Computed values

With r2SCAN, we obtain for V(O) in rhombohedral perovskite LaAlO3 (in its lowest form at each charge) (remark: rough, as the host's stress is far from linear; not checked against measurements) a pressure dependence of the (+2/+1) level above EV, d(ET − EV)/dP of -6 meV/GPa and a pressure coefficient of the (+2/+1) transition level relative to the conduction band, as depth below the CBM of 0 meV/GPa.